* cubic Cs4Rb4Au7Br (space group #215): r²SCAN formation energy per atom -0.52 eV per atom
* CdAlGe3Si3AsS (space group R3m): r²SCAN formation energy per atom -0.26 eV per atom
* orthorhombic Ti2ReSi (space group #40): PBEsol formation energy per atom -0.58 eV per atom
* orthorhombic TiRu7O16 (space group #71): r²SCAN formation energy per atom -1.44 eV per atom
* tetragonal In6Sn5 (space group #139): r²SCAN formation energy per atom 0.10 eV per atom
* hexagonal Sc5Ge3 (space group #193): r²SCAN formation energy per atom -0.92 eV per atom
* orthorhombic Tl2NiMnO6 (space group #73): r²SCAN+U formation energy per atom -1.15 eV per atom
* rhombohedral CoMnIn2O6 (space group #146): r²SCAN+U formation energy per atom -1.76 eV per atom